crystal; symmetry; case; functional; remark; result
alpha-quartz silica; -; silicon interstitial (Si_i), charge +3, spin 1/2, about C1 symmetry, nucleus: O with 3 Si at 1.71 to 1.77 Å, 1.77 Å from the atom with the most spin; PBEsol on HSE06 geometries; this charge is never the stable one; "isotropic ¹⁷O hyperfine constant A_iso -76.3 MHz; anisotropic ¹⁷O hyperfine coupling constant b (A∥ = a + 2b) -9.84 MHz; CQ(¹⁷O) 5.63 MHz; spin-up minus spin-down electron count in the atom's Voronoi cell 0.068 electrons"
Cl substituting for Al at the metastable form of the coincidence interface of Al-terminated θ-CuAl2(001) with Ta-terminated WC-type TaN(0001); -; one solute atom per 1.08 nm², matched at 3:15 surface cells, rotated by 15°, TaN strained by 0.1% and -3.7%; PBEsol; "the same calculation in r2SCAN missed its lab check; an idealized interface, with no sites tried inside the TaN; the clean interface may be only metastable; the fracture surfaces are metastable; the conductor would break within itself first"; Rice-Wang embrittlement energy per solute atom, signed negative for embrittlers and positive for cohesion enhancers, solute ending up on the TaN fracture surface -4.13 eV
diamond cubic Si; Fd-3m; O on Si's site, charge -1, 1 unpaired electron, O relaxed off the site, like an interstitial beside a vacancy; HSE06; from a small supercell, whose images affect the defect strongly; "O–Si distance for the 2 nearest Si atoms among the neighbors of O and of its initial site 1.67 Å; O–Si bond-stretching force constant k (2 closest Si among the neighbours of O and of its original site) 17.8 eV/Å²; distance r(O–Si) to the 3rd–4th nearest Si (counting atoms neighbouring O or its initial position) 3.04 Å; O–Si stretching force constant for the 3rd to 4th nearest Si among the neighbors of O and of its initial site 0.8 eV/Å²"
bixbyite indium oxide; Ia-3, #206; tungsten at the indium position (W_In), C2-symmetric In site, charge +3, no free-carrier scattering, 1e20 defects/cm³, 300 K, relaxation-time approximation; r²SCAN + T-matrix and Boltzmann transport; "this method missed its lab check on dopants that give free carriers; the defect's scattering is probably a little low"; "cut-off frequency below which phonon modes account for 50% of the lattice heat conduction 1.2 THz; Λph at 50% cumulative κph 170 nm"